DFT results

1. KBa4Bi3O in I4/mcm, No. 140: r2SCAN+rVV10 mean phonon frequency (K) 107 cm-1, mean phonon frequency (Ba) 83 cm-1, mean phonon frequency (Bi) 64 cm-1, mean phonon frequency (O) 273 cm-1
2. GaAl3P4 in P-43m, No. 215: r2SCAN vibrational free energy (50 K) 55 meV/atom, vibrational free energy (100 K) 53 meV/atom, vibrational free energy (200 K) 43 meV/atom, vibrational free energy (298 K) 25 meV/atom, vibrational free energy (600 K) -70 meV/atom, vibrational free energy (1000 K) -252 meV/atom
3. ErSeI in Pmmn, electrons: HSE06 Seebeck coefficient at 600 K (doping 1e+18 per cm³) -698 μV/K, Seebeck coefficient at 600 K (doping 1e+19 per cm³) -500 μV/K, Seebeck coefficient at 600 K (doping 1e+20 per cm³) -308 μV/K, Seebeck coefficient at 600 K (doping 1e+21 per cm³) -137 μV/K
4. Ga4GeSb2Te in I-42m, holes: r2SCAN + spin-orbit coupling (remark: The undoped crystal's own electrons and holes change the coefficient by 10 μV/K or more up to 10¹⁸ per cm³ at 600 K and up to 10¹⁹ at 900 K, and the second set's often at heavier doping and lower temperature too. Those values, of which some even have their sign reversed, hang on the gap, and on giving electrons and holes the same relaxation time. r2SCAN usually makes a gap too narrow. HSE06 gives these bands a gap of 0.74 eV) Seebeck coefficient at 900 K (doping 1e+18 per cm³) -77 μV/K, Seebeck coefficient at 900 K (doping 1e+19 per cm³) 274 μV/K, Seebeck coefficient at 900 K (doping 1e+20 per cm³) 195 μV/K, Seebeck coefficient at 900 K (doping 1e+21 per cm³) 83 μV/K